First-principles data

DFT (r2SCAN) predicts that Fe4EuKP4 (space group P4/mmm, tetragonal) has a heat of formation of -0.65 eV/atom. DFT (r2SCAN) gives Cr2MgO7 (space group P21, monoclinic) a heat of formation of -1.99 eV/atom.